First-principles data

## Ga<sub>2</sub>MnRh<sub>3</sub> (P-3m1, No. 164), (11-20)-oriented surface, 8.5-Å-thick slab
PBEsol results
mean distance to the nearest neighbour: 2.529 Å
distance between the film's outermost nuclei: 6.509 Å
shortest distance between two atoms: 2.497 Å

## AgLaO (P4/nmm, No. 129), (100)-oriented surface, 10.0-Å-thick slab
r2SCAN results
mean distance to the nearest neighbour: 2.458 Å
distance between the film's outermost nuclei: 8.261 Å
shortest distance between two atoms: 2.259 Å

## AlCo<sub>2</sub>Ti (Imm2, No. 44), (100)-oriented surface, 4.6-Å-thick slab
PBEsol results
mean distance to the nearest neighbour: 2.411 Å
distance between the film's outermost nuclei: 3.236 Å
shortest distance between two atoms: 2.339 Å

## LiO<sub>4</sub>PZn (I-4, No. 82), (100)-oriented surface, 4.7-Å-thick slab
HSE06 results
mean distance to the nearest neighbour: 1.621 Å
distance between the film's outermost nuclei: 4.128 Å
shortest distance between two atoms: 1.487 Å

## Cr<sub>4</sub>NiV<sub>5</sub> (P4/mmm, No. 123), (110)-oriented surface, 8.2-Å-thick slab
r2SCAN results
mean distance to the nearest neighbour: 2.412 Å
distance between the film's outermost nuclei: 6.081 Å
shortest distance between two atoms: 2.372 Å

## CoNi<sub>3</sub>Sc<sub>4</sub> (P4/mmm, No. 123), (110)-oriented surface, 11.0-Å-thick slab
PBEsol results
mean distance to the nearest neighbour: 2.599 Å
distance between the film's outermost nuclei: 8.898 Å
shortest distance between two atoms: 2.462 Å

## CuGeHf<sub>2</sub> (P2<sub>1</sub>/m, No. 11), (100)-oriented surface, 9.9-Å-thick slab
PBEsol results
mean distance to the nearest neighbour: 2.564 Å
distance between the film's outermost nuclei: 7.489 Å
shortest distance between two atoms: 2.444 Å

## GaGeY (P3m1, No. 156), (11-20)-oriented surface, 6.2-Å-thick slab
r2SCAN results
remark: doubtful: the cell's symmetry or starting geometry may have kept it from a lower structure
mean distance to the nearest neighbour: 2.689 Å
distance between the film's outermost nuclei: 4.689 Å
shortest distance between two atoms: 2.451 Å

## Fe<sub>4</sub>ScSi<sub>2</sub> (P4<sub>2</sub>/mnm, No. 136), (001)-oriented surface, 7.4-Å-thick slab
PBEsol results
mean distance to the nearest neighbour: 2.364 Å
distance between the film's outermost nuclei: 5.848 Å
shortest distance between two atoms: 2.290 Å

## Au3AgSn3 (R-3), (10-11) surface, 12.9 Å film
r2SCAN results
mean distance to the nearest neighbour: 2.741 Å
distance between the film's outermost nuclei: 11.42 Å
shortest distance between two atoms: 2.703 Å

## Ge<sub>2</sub>Pd<sub>2</sub>Th, thin film exposing the (100) face, roughly 8 Å in thickness, outermost Ge sites occupied by Ga
PBEsol results
mean distance to the nearest neighbour: 2.586 Å
height between the outermost atoms: 6.906 Å
distance from a replaced site to the nearest atom of the rest of the film: 2.487 Å

## TaNi2P2, (11-20) film, about 15 Å thick (on the ordered crystal's own axes), with Ru for the outermost Ni
PBEsol results
mean distance to the nearest neighbour: 2.247 Å
height between the outermost atoms: 13.11 Å
distance from a replaced site to the nearest atom of the rest of the film: 2.212 Å

## BaCuSn (P4/nmm, No. 129), (100)-oriented surface, 4.7-Å-thick slab
r2SCAN results
mean distance to the nearest neighbour: 2.790 Å
distance between the film's outermost nuclei: 2.670 Å
shortest distance between two atoms: 2.592 Å

## Cl<sub>6</sub>Cs<sub>2</sub>Ru (Fm-3m, No. 225), (110)-oriented surface, 14.3-Å-thick slab
r2SCAN results
mean distance to the nearest neighbour: 2.616 Å
distance between the film's outermost nuclei: 14.15 Å
shortest distance between two atoms: 2.313 Å

## N<sub>2</sub>NbTa (Imm2, No. 44), (100)-oriented surface, 8.7-Å-thick slab
PBEsol results
mean distance to the nearest neighbour: 2.107 Å
distance between the film's outermost nuclei: 7.083 Å
shortest distance between two atoms: 1.976 Å

## S<sub>5</sub>SeSn<sub>2</sub>V (Cm, No. 8), 2D form, 2-layer stack
rVV10 results
mean distance to the nearest neighbour: 2.495 Å
height between the outermost atoms: 9.263 Å
mean spacing of the layers: 5.787 Å

## AlAuTi (I4mm, No. 107), (110)-oriented surface, 4.1-Å-thick slab
r2SCAN results
mean distance to the nearest neighbour: 2.670 Å
distance between the film's outermost nuclei: 2.188 Å
shortest distance between two atoms: 2.641 Å

## Bi2Sb4SeTe8 (C2/m), sheet, 2 layers
r2SCAN+D3(BJ) results
mean distance to the nearest neighbour: 3.007 Å
height between the outermost atoms: 17.77 Å
mean spacing of the layers: 10.37 Å

## AsBi<sub>2</sub>S (R-3m, No. 166), (11-20)-oriented surface, 4.0-Å-thick slab
r2SCAN results
mean distance to the nearest neighbour: 2.735 Å
distance between the film's outermost nuclei: 2.346 Å
shortest distance between two atoms: 2.728 Å

## CHf<sub>2</sub>Se (R3m, No. 160), (11-20)-oriented surface, 10.1-Å-thick slab
r2SCAN results
mean distance to the nearest neighbour: 2.324 Å
distance between the film's outermost nuclei: 9.423 Å
shortest distance between two atoms: 2.122 Å

## TiVPtSe6 (Cm), sheet, 1 layer
rVV10 results
mean distance to the nearest neighbour: 2.500 Å
height between the outermost atoms: 3.295 Å
lattice constant a: 3.587 Å
lattice constant b: 18.28 Å

## Al<sub>6</sub>Se<sub>5</sub>Te, 2D form
r2SCAN results
mean distance to the nearest neighbour: 2.468 Å
height between the outermost atoms: 5.383 Å
lattice constant a: 3.829 Å
lattice constant b: 22.47 Å
mean distance from Te to its 3 nearest neighbours: 2.665 Å
mean distance from Se to its 3 nearest neighbours: 2.462 Å

## Be<sub>2</sub>HgSe<sub>4</sub>Zn (Cm, No. 8), (010)-oriented surface, 9.7-Å-thick slab
HSE06 results
mean distance to the nearest neighbour: 2.279 Å
distance between the film's outermost nuclei: 8.681 Å
shortest distance between two atoms: 2.164 Å

## O<sub>4</sub>TiW (Pmc2<sub>1</sub>, No. 26), (110)-oriented surface, 3.6-Å-thick slab
r2SCAN results
mean distance to the nearest neighbour: 1.839 Å
distance between the film's outermost nuclei: 2.240 Å
shortest distance between two atoms: 1.810 Å